DFT results

Mo((CH3)3CN)(N(CH3)2)2 adsorbed on Si-terminated Mo5Si3(110) by rev-vdW-DF2 => maximum C-N bond length within the adsorbate 1.52 Å
Co(Me-amd)2 adsorbed on Co/Si-terminated CoSi2(110), Me-amd: N,N'-dimethylacetamidinate by rev-vdW-DF2 => maximum C-N bond length within the adsorbate 1.52 Å, longest carbon-carbon bond length in the adsorbate 1.52 Å
Ti(N(CH3)2)2Cl2 adsorbed on Si-terminated C54-TiSi2(111) precovered with 17.6 Ti per nm², surface cell area 1.36 nm² by rev-vdW-DF2 (remark: the program warned about an electronic state; an adsorbed state may be short-lived; it may split as it lands) => maximum C-N bond length within the adsorbate 1.48 Å, maximum Ti-Cl bond length within the adsorbate 2.52 Å